- rhombohedral LaBiFe2O6 (R32): GGA-PBEsol formation energy -1.82 eV/atom
- cubic perovskite KSnI3 (Pm-3m), at 6 GPa: GGA-PBEsol (remark: doubtful: the k-mesh, or the interpolation on it, may be too coarse; without LO-TO splitting) highest zone-center phonon frequency 153 cm-1
- monoclinic ordered MgSe0.75Te0.25 (Cm), +3% biaxial strain in the (001) plane, other dimensions held: GGA-PBEsol calculated smallest direct gap 1.829 eV
- cubic NbWMo2 (Fm-3m): GGA-PBE formation energy -0.11 eV/atom
- Sr2HfRuO6 (P4/mmm): SevenNet-0 (machine-learned potential) volume 13.4 Å³/atom
- rhombohedral GaAlNP (R3m): PET-OMat-S (machine-learned potential) (remark: without LO-TO splitting) highest zone-center phonon frequency 516 cm-1
- monoclinic Pt2Co2GeSi3 (Pm): PET-OMat-S (machine-learned potential) lowest optical phonon at the zone centre (negative if imaginary) 84.95 cm⁻¹
- rhombohedral TiRuO3 (R3c): PW91 hole mass (harmonic mean over directions) 0.904 m_e
- monoclinic PtNi3GeSi3 (Pm): GGA-PBEsol density of states within about 0.2 eV of the Fermi level 0.331 states/eV per atom
- cubic AlF3: r2SCAN meta-GGA calculated band gap 8.56 eV; vs experiment: AlF3 (R-3c): band gap = 11.0 eV (approximate value)
- tetradymite-type Sb2SeTe2: SevenNet-0+D3(BJ) (machine-learned potential) lowest optical phonon at the zone centre (negative if imaginary) 43.33 cm⁻¹
- SiGeO4 (Cmmm): GGA-PBE (remark: doubtful) bulk modulus 237 GPa